DFT results

[r²SCAN+rVV10] Rb3ScBr6 (P21/c): hole self-trapping energy = 0.73 eV, depth of the self-trapped hole's level = 2.22 eV
[r2SCAN] TiMoAl2 (I4/mmm): density = 5.33 g/cm³, cohesive energy = 4.74 eV/atom, states at Fermi level = 0.502 per eV per atom
[r²SCAN+rVV10] Sc2Ta2W3Re2 (I4/mmm): density = 14.56 g/cm³, energy above competing phases = 45 meV/atom, cohesive energy = 7.55 eV/atom, states at Fermi level = 0.34 per eV per atom
[r2SCAN] Hf5TiC6 (C2/m), (131) surface (remark: on (131), N next to Hf, H to C and Hf): barrier to splitting adsorbed NH3 in r2SCAN = 0.90 eV, transition-state energy for splitting NH3 in r2SCAN = -0.04 eV
[r²SCAN+rVV10] HfMoCo2Si2 (Pmc21): volume = 13.1 Å³ per atom
[r²SCAN+rVV10] InSbO2F4 (P21/c): bulk modulus = 58 GPa
[r2SCAN] RbGaC9Te2 (Fmmm): computed band gap = 0.00 eV
[r2SCAN] KSr2PCl2 (P63/mmc): formation energy = -2.03 eV per atom
[HSE06] Y3As5O12 (R3): computed least direct gap = 4.90 eV, computed band gap with spin-orbit coupling = 4.85 eV, density = 4.69 g/cm³, energy above competing phases = 39 meV/atom
[r²SCAN+rVV10] Cs2NiAl4Si2 (I4/mmm): density = 3.13 g/cm³, cohesive energy = 3.69 eV/atom, states at Fermi level = 0.242 per eV per atom
[r²SCAN+rVV10] KCdCl3 (Pnma): shear modulus = 13 GPa, Young's modulus = 34 GPa
[PBE0] A-type La2O3: computed band gap = 6.03 eV [measured: band gap 5.4 eV]
[the study of doping limits (r²SCAN, against HSE06's band edges)] KSnPS4 (P21): n-type doping limit below the conduction-band bottom = 1.49 eV
[r2SCAN] Co3SbTe3Se2 (P21): net magnetic moment = 0.22 μB per atom
[r2SCAN] CsBaTa3Ru8In2Sn5 (Pmm2) (remark: the magnetic order is undecided): largest atomic moment = 0.07 μB, magnetisation = 0.02 T, size of the spin polarisation at Fermi level = 25 %
[r2SCAN] Fe3SnGe(0001) (R-3m): surface energy = 0.97 J/m²
[the study of adsorption in HSE06+D4 (starting from r²SCAN+rVV10's structures)] beta-Ga2Se3 (Cc), (010) surface, slab: large: adsorption energy of CO by HSE06+D4 = -0.50 eV
[r²SCAN+rVV10] PbHg10TcTe4S8 (P1): formation energy = -0.14 eV per atom
[r2SCAN] Ti20Ga7Sn8 (Pmma) (remark: the magnetic order is undecided): net magnetic moment = 0.00 μB per atom
[HSE06] Mg2Be3Te5 (P21): computed least direct gap = 3.43 eV
[r2SCAN] CuGe2P3 (Cc): volume = 19.1 Å³ per atom
[r2SCAN] MoNiP(20-21) (P-62m), no spin: work function = 4.46 eV
[r²SCAN+rVV10] Zn3WN4 (Pmn21): shear modulus = 65 GPa, Young's modulus = 174 GPa
[r2SCAN] Zr36Au17C18S (P-6m2): volume = 16.9 Å³ per atom